clean AlN(10-10) slab, surface Al atom (bonded to 3 N, and to Cl of the adsorbate; level with the adsorbate-free surface's top heavy atom) beside reacted SiH2Cl2 (split into ClH2Si (on Al and N) and Cl (on Al)), surface concentration Γ = 1.08 nm⁻²; PBEsol ΔSCF on r²SCAN+rVV10 geometries (remark: its lab check passed, but had no case like this; other products may be lower); core-level Al 2p3/2 binding-energy shift (relative to the substrate's own line) 1.17 eV
bare α-Al2O3(0001), surface Al atom (bonded to 3 O, and to F of the adsorbate; 0.4 Å above the adsorbate-free surface's top heavy atom) beside intact adsorbed BF3, coverage 0.73 per nm²; HSE06 ΔSCF on r²SCAN+rVV10 geometries (remark: its lab check passed, but had no case like this; partly dissociated, with a bond stretched by over 18%); core-level Al 2p3/2 binding-energy shift (relative to the substrate's own line) 0.63 eV
clean RuAl(110) slab, Al atom (bonded to 3 Cl, and to 2 Ru and Al of the surface) of intact adsorbed AlCl3, surface concentration Γ = 1.00 nm⁻²; PBEsol ΔSCF on r²SCAN+rVV10 geometries (remark: its lab check passed, but had no case like this; at best metastable, as a reacted form is lower); core-level Al 2p3/2 binding-energy shift (relative to the substrate's own line) 2.12 eV
low-cristobalite SiO2 (101) facet terminated by single silanols at 4.9/nm², Al atom (in AlCl3; bonded to 3 Cl, and to O of the surface; one of 2 alike) of reacted Al2Cl6 (split into 2 × AlCl3 (on O)), surface concentration Γ = 0.61 nm⁻²; HSE06 ΔSCF on r²SCAN+rVV10 geometries (remark: not checked against measurements; other products may be lower); core-level Al 2p3/2 binding-energy shift (relative to Al bonded to 4 Cl in gaseous Al2Cl6) -1.85 eV
amorphous HfO2 with 6.7 OH per nm², Al atom (bonded to 3 C, and to O of the surface) of intact adsorbed AlEt3, coverage 0.84 per nm²; HSE06 ΔSCF on r²SCAN+rVV10 geometries (remark: not checked against measurements; one small patch, and a learned potential made the glass); core-level Al 2p3/2 binding-energy shift (relative to Al bonded to 3 C in gaseous AlEt3) -2.70 eV
clean NiAl(110) slab, surface Al atom (bonded to 6 Ni and 4 Al; level with the surface's top heavy atom; one of 8 alike); RPBE ΔSCF on r²SCAN+rVV10 geometries (remark: its lab check passed, but had no case like this); core-level Al 2p3/2 binding-energy shift (relative to the substrate's own line) -0.15 eV
bare, unpassivated amorphous InGaZnO4, Al atom (bonded to 3 C, and to O of the surface) of intact adsorbed AlEt3, surface concentration Γ = 0.86 nm⁻²; HSE06 ΔSCF on r²SCAN+rVV10 geometries (remark: not checked against measurements; one small patch, and a learned potential made the glass; at best metastable, as a reacted form is lower); core-level Al 2p3/2 binding-energy shift (relative to Al bonded to 3 C in gaseous AlEt3) -0.19 eV
bare Al(111), Al atom (bonded to 3 Cl, and to Al of the surface) of intact adsorbed AlCl3, coverage 0.91 per nm²; RPBE ΔSCF on r²SCAN+rVV10 geometries (remark: not checked against measurements); core-level Al 2p3/2 binding-energy shift (relative to Al bonded to 3 Cl in gaseous AlCl3, after adding the adsorbate-free surface's work function) -4.47 eV
amorphous Si3N4 (NH2: 4.3 nm⁻², NH: 4.3 nm⁻²), Al atom (bonded to 3 Cl, and to N of the surface) of intact adsorbed AlCl3, surface concentration Γ = 0.86 nm⁻²; PBEsol ΔSCF on r²SCAN+rVV10 geometries (remark: not checked against measurements; one small patch, and a learned potential made the glass; the surface is metastable, as it has a lower form); core-level Al 2p3/2 binding-energy shift (relative to Al bonded to 3 Cl in gaseous AlCl3) -3.85 eV
uncovered (0001) face of ruthenium, Al atom (bonded to 3 C, and to 3 Ru of the surface) of intact adsorbed AlMe3, surface concentration Γ = 0.99 nm⁻²; PBEsol ΔSCF on r²SCAN+rVV10 geometries (remark: not checked against measurements; at best metastable, as a reacted form is lower); core-level Al 2p3/2 binding-energy shift (relative to Al bonded to 3 C in gaseous AlMe3, after adding the adsorbate-free surface's work function) -1.59 eV
bare Rh(111), Al atom (in CH3AlCl; bonded to C and Cl, and to 3 Rh of the surface) of reacted AlMe2Cl (split into CH3AlCl (on Rh) and CH3 (on Rh)), coverage 1.01 per nm²; r²SCAN ΔSCF on r²SCAN+rVV10 geometries (remark: not checked against measurements; other products may be lower); core-level Al 2p3/2 binding-energy shift (relative to Al bonded to 2 C and Cl in gaseous AlMe2Cl, after adding the adsorbate-free surface's work function) -2.70 eV; initial-state part of the Al 2p3/2 shift (relative to Al bonded to 2 C and Cl in gaseous AlMe2Cl, after adding the adsorbate-free surface's work function) 0.44 eV; final-state (screening) part of the Al 2p3/2 shift (relative to Al bonded to 2 C and Cl in gaseous AlMe2Cl, after adding the adsorbate-free surface's work function) -3.14 eV
fully oxygen-covered TiN(111), with the O adatoms extending the N sublattice and a third of them carrying H, Al atom (in C5H14AlO; bonded to O and 2 C, and to O of the surface) of reacted AlMe2(OiPr) (turned into C5H14AlO (with H from the slab, on O)), surface concentration Γ = 1.08 nm⁻²; RPBE ΔSCF on r²SCAN+rVV10 geometries (remark: not checked against measurements; an idealized termination; other products may be lower; the hole is probably overscreened in this small cell); core-level Al 2p3/2 binding-energy shift (relative to Al bonded to O and 2 C in gaseous AlMe2(OiPr), after adding the adsorbate-free surface's work function) -1.92 eV
clean Si(100)-p(2×2) surface with asymmetric dimers, Al atom (bonded to 3 C, and to Si of the surface) of intact adsorbed AlEt3, surface concentration Γ = 0.85 nm⁻²; PBEsol ΔSCF on r²SCAN+rVV10 geometries (remark: not checked against measurements; at best metastable, as a reacted form is lower); core-level Al 2p3/2 binding-energy shift (relative to Al bonded to 3 C in gaseous AlEt3) -2.31 eV